First-principles data

## S at the Σ5 (001) twist boundary in face-centred cubic Ir, ground-state solute position, one solute per 0.74 nm² of boundary
r2SCAN results
distance from the S solute to the nearest Ir atom: 2.23 angstrom
Bader charge of the sulfur solute: -0.25 e
volume of the Voronoi polyhedron around the S solute: 15.2 Å^3

## Σ83 (735)[11-2] symmetric tilt grain boundary in diamond-cubic C
r2SCAN results
remark: from thin grains and few k-points, so it can be tenths of an eV off
calculated energy gap Eg: 4.51 eV

## monoclinic hafnia [P21/c], substitutional vanadium impurity at the Hf site, N↑ − N↓ equivalent to 1 μB at q = 0 and 2 μB at q = -1
DD-r²SCAN results
remark: the host also self-traps holes; such values missed their lab check
full width at half maximum of the emission band at 0 K for hole capture at charge -1: 0.53 eV

## single In-for-Si substitution in the terminating Si plane of IrSi(011), indexed with b < a < c
RPBE on rescaled rev-vdW-DF2 geometries results
remark: the same calculation in rev-vdW-DF2 missed its lab check on pure metals
substitution energy of In for Si (In referenced to gas-phase InH3 minus 3/2 H2, Si to solid Si): -1.00 eV

## Si (silicon), Ru in an interstitial position, charge 0, spin 1, about Td symmetry, nucleus: Si with 4 Si at 2.35 to 2.36 Å, 5.93 Å from the atom with the most spin, mean of 12 alike
DD-PBE0 on HSE06 geometries results
remark: the isotropic part lacks core polarization
A_iso(²⁹Si): -2.58 MHz
anisotropic ²⁹Si hyperfine constant b (A∥ = a + 2b): -0.34 MHz

## reaction Ru(cyclo[C(CHCH3)CHCHCHCH])(EtCp)* → Ru(EtCp)* + cyclo[C(CHCH3)CHCHCHCH]* on Ru(10-11)
optB88-vdW//rev-vdW-DF2 results
remark: the same calculation in rev-vdW-DF2 missed its lab check; close to its periodic image, so may depend on the cell's size; no saddle, and the path may rise further
barrier along the proposed path, relative to the adsorbed reactant: 1.15 eV

## polar o-phase (Pca21) Hf0.5Zr0.5O2 (010) film with 4 layers of metal ions and vacuum on both sides, polar axis along c, alternating Hf and Zr planes, clean surfaces
r²SCAN+rVV10 results
remark: not checked against measurements
separation of cation layers 1 and 2 (layer 1 outermost, mean of the two faces): 2.256 angstrom
separation of cation layers 2 and 3 (layer 1 outermost, mean of the two faces): 2.708 angstrom

## O–S pair (neutral atoms, isolated), lowest electronic state found, head-on collision, vs. center-of-mass energy
scalar-relativistic LDA results
remark: not checked against measurements
classical turning point at 1 eV: 1.116 angstrom
classical turning point at 3 eV: 1.088 angstrom
classical turning point at 10 eV: 1.018 angstrom
classical turning point at 30 eV: 0.903 angstrom
classical turning point at 100 eV: 0.731 angstrom
classical turning point at 300 eV: 0.525 angstrom

## adsorption layer of NH on the (10-11) facet of hexagonal MoSi2 with silicon termination, simulation cell of 1.07 nm² in the surface plane
rev-vdW-DF2 results
remark: not checked against measurements; the surface itself rearranges; at best metastable in rev-vdW-DF2
average formation energy per adsorbate at a coverage of 18.7 nm⁻², relative to gas-phase NH3 and H2: -0.16 eV

## orthorhombic Ni2Si (dinickel silicide) [Pnma], substitutional W impurity at the Ni site, 4c nickel site, first neighbor a silicon atom 2.29 Å away
PBEsol + defect scattering theory results
remark: not checked against measurements
direction-averaged residual resistivity per atomic percent in the dilute limit: 35.3 μΩ cm per at.%

## (O2)_i in amorphous In–Ga–Zn–O (In:Ga:Zn = 1:3:6), site beside a cavity, triplet O2 when q = 0, no metal–O bond at either end, n-type limit with EF at the CBM, vs. O2 gas
HSE06 (relaxed in HSE06) results
remark: a learned potential made the glass; not checked against measurements, and a related check on crystals missed; without dispersion; one site in one model
defect formation energy E^f[X^q] for q = 0: 1.30 eV
defect formation energy E^f[X^q] for q = -1: 0.18 eV

## the intermediate in the aqueous oxidation of the Si-Ge bond of Si(GeH3)2(OH)-GeH3 (a cluster model of SiGe) by HO2⁻, 3 further explicit waters, etchant at 1 mol/L, multistep oxidation; at this point: adduct
ωB97M-V/SMD//B3LYP-D4 results
Wiberg bond order between the central Si and the leaving Ge: 0.85
IAO charge on the central Si atom: 0.90 e
IAO partial charge of the leaving germanium atom: 0.12 e

## polar orthorhombic HfO2 (space group 29) with a cation-site Ti fraction of 6.25%, (001) film, 0% biaxial strain, one Hf30Ti2O64 SQS
r²SCAN+rVV10 results
density: 10.235 g/cm^3
effective polar phonon wavenumber: 301 1/cm

## sinoite (disilicon dinitride oxide), complex formed by a N vacancy defect and a substitutional Al impurity at the Si site, charge +1, spin 1/2, about C1 symmetry, nucleus: O with 2 Si at 1.59 to 1.66 Å, 1.59 Å from the atom with the most spin
HSE06 results
remark: this charge is never the stable one; not fully relaxed
smallest-magnitude principal value of the ¹⁷O hyperfine tensor: -19.4 MHz
¹⁷O principal hyperfine coupling constant (middle by magnitude): -20.0 MHz
¹⁷O HFC principal value Aii (greatest in magnitude): -40.8 MHz
core-polarisation term of the isotropic ¹⁷O HFCC: 5.31 MHz

## an isolated pair of neutral Fe and Co atoms, lowest electronic state found, the interaction energy over the bare nuclei's repulsion
scalar-relativistic r²SCAN results
remark: not checked against measurements
screening function φ(0.25 Å): 0.188
screening function φ(0.3 Å): 0.145
screening function φ(0.35 Å): 0.115
screening function φ(0.4 Å): 0.0933
screening function φ(0.45 Å): 0.0725
screening function φ(0.5 Å): 0.0559

## polar orthorhombic Hf0.5Zr0.5O2 (space group Pca2_1) with 3.12% of the cations replaced by Gd and 1.56% of the anions replaced by F, zero stress, one Zr16Hf15GdO63F special quasirandom structure (SQS)
r²SCAN+rVV10 results
remark: not checked against measurements
orientationally averaged ε∞: 4.85

## TiCl3 adsorbed on Al-terminated γ-TiAl(110)
rev-vdW-DF2 results
remark: this method missed its lab check
adsorption energy (negative values indicate binding): -2.77 eV
energy of formation from Ti(s), HCl(g) and H2(g): -5.44 eV

## tin substituting for gallium together with added hydrogen near the amorphous Al2O3/amorphous InGa3Zn2O8 interface, distance from interface 1 into the amorphous InGa3Zn2O8: 6.3 Å
TASK results
remark: one site in one model; a metastable level in HSE06; the same calculation in HSE06 missed its lab check
Et − Ev (+1/0), a-InGa3Zn2O8: 1.55 eV

## second intermediate in the aqueous cleavage of the Si-O bond of Si(OH)3-OH by HF, 2 further explicit waters, etchant at 1 mol/L, associative path; at this point: adduct
B3LYP-D4/C-PCM results
length of the Si–O bond to the leaving group: 1.897 angstrom
new Si–F bond length: 1.701 angstrom
angle of the new bond relative to the bond to the leaving group: 178 deg

## InAs (indium arsenide), V_In, q = -3
HSE06 (partly with r²SCAN force constants) + T-matrix results
remark: not checked against measurements; the defect's scattering is probably a little low; a weak resonance can come from the cell's size; from a small supercell, whose images affect the defect strongly; a lower structure may have been missed; this charge state may not be the stable one
ν_res for phonon scattering: 2.5 THz

## elementary step CCHCHCHCHC* + * → CHCHCHC* + CHC* on Si-terminated TiSi2(111) in the C54 phase
r²SCAN+rVV10//rev-vdW-DF2 results
remark: the same calculation in rev-vdW-DF2 missed its lab check; the barrier may be far too high, as the path may not begin at the reactant's lowest pose
intrinsic activation energy of the surface step, from the adsorbed reactant: 1.11 eV

## InGaZnO4 with an amorphous structure, mean spectrum of 64 random O atoms, no defects, spectrum broadened by 1 eV and calibrated in energy to the experimental ZnO peak
r²SCAN with half a core hole results
remark: such values missed their lab check; a learned potential made the glass
onset energy of the oxygen K-edge NEXAFS spectrum at the 0.25 Mb level: 531.97 eV
O K-edge absorption centroid position in the 528–548 eV window: 538.87 eV
O K-edge XAS peak position (only peak): 537.6 eV

## H-passivated 4H-SiC(000-1) with single-bilayer steps, band of the antisymmetric deformation of SiH3 bonded to Si (2 modes per cell) at the reacting site after the step SiH2(g) + H* → SiH3* (at a surface Si atom at a step's edge; with very narrow terraces), lateral cell size 2.6 nm²
r²SCAN+rVV10 results
remark: not checked against measurements; the product may have lower forms
IIR per cell (E ⊥ surface): 10 km/mol

## hexagonal Os (osmium) [P63/mmc], Si on a lattice site
PBEsol on r²SCAN geometries results
remark: not checked against measurements
Si defect formation energy (reference: elemental bulk Si): 0.39 eV

## interstitial H near the interface of h-BN on monolayer MoS2, 3.6 Å into the h-BN from interface 2, bonded to 1 N at charge +1, bonded to 2 B at charge -1
HSE06+D3(BJ) results
remark: one site in one model
total spin magnetic moment (q = -1): 0.00 μ_B
nearest-neighbor distance of the H atom, to B, charge state -1: 1.361 angstrom
IAO partial charge on H (charge state -1): -0.04 e

## single adsorbed Co atom on Co(0001) surface-alloyed with Sn to 25% of the top layer
RPBE results
remark: the same calculation in r2SCAN+rVV10 missed its lab check on metal adatoms; the added element's arrangement is assumed
ΔE_ads from the free atom (negative = exothermic): -3.155 eV

## RuAl [Pm-3m], (4 4 -1) surface, unreconstructed, vicinal to (110), lowest-energy edge termination in PBEsol at midway chemical potentials, whose least coordinated atom is Al with 7 neighbours, with 0.5 more Al atoms per period than the crystal and its terraces would have
PBEsol results
remark: not checked against measurements
work function φ: 4.73 eV

## CH3CH* dissociation to CH2CH* + H* over ε-TaN(10-11) with N termination
harmonic transition-state theory on RPBE//rev-vdW-DF2 results
remark: the barrier may be too low, as DFT didn't follow the whole path
log10(k1/s⁻¹), forward step, T = 200 °C: 5.8
log10(k1/s⁻¹), forward step, T = 300 °C: 7.0
log10(k1/s⁻¹), forward step, T = 400 °C: 7.8
log10 of the reverse reaction rate per site in s⁻¹ at unit coverages and 300 °C: 3.3

## GaN(0001), with three Cl for every four top Ga atoms, one impact of a neutral 25 eV Ne atom, incidence along the surface normal, impact parameter 1.42 Å with respect to Cl at height 1.8 Å and 0.16 Å with respect to Ga at depth 0.1 Å, surface temperature 0 K, depth counted downward from the top host atom
r²SCAN molecular dynamics results
remark: one trajectory, not a mean
depth coordinate of the projectile at time 28.7 fs: -1.03 angstrom
depth coordinate of the projectile at time 33.6 fs: -0.72 angstrom
depth coordinate of the projectile at time 44.5 fs: -0.73 angstrom
depth coordinate of the projectile at time 68.6 fs: -1.93 angstrom
depth coordinate of the projectile at time 91.6 fs: -3.67 angstrom
depth coordinate of the projectile at time 105.5 fs: -4.93 angstrom

## wz-AlN with a cation-site Lu concentration of 33.3%, (0001) film, +2% biaxial strain, one Al32Lu16N48 SQS
r2SCAN results
remark: not checked against measurements
cell parameter a: 3.382 angstrom
c-axis length: 5.010 angstrom

## the reaction CH3CCHCCH3* → CH3CCHCCH2* + H* on Co/Si-terminated CoSi(100)
RPBE//rev-vdW-DF2 results
remark: not checked against measurements
reaction energy E_rxn, non-interacting separate adsorbates: -0.11 eV

## NH adlayer on the Co/Si-terminated CoSi2(110) surface, simulation cell of 1.21 nm² in the surface plane
rev-vdW-DF2 results
φ (coverage 0.8 nm⁻²): 4.84 eV
average Bader charge per adsorbate at a coverage of 0.8 nm⁻²: -1.46 e
φ (coverage 2.5 nm⁻²): 4.36 eV
average Bader charge per adsorbate at a coverage of 2.5 nm⁻²: -1.46 e
φ (coverage 4.9 nm⁻²): 3.53 eV
average Bader charge per adsorbate at a coverage of 4.9 nm⁻²: -1.48 e